{"compound": "Cu3Au-type NbIr3", "method": "r²SCAN", "ε2^inter(3 eV)": 41, "ε2^inter(5 eV)": 14}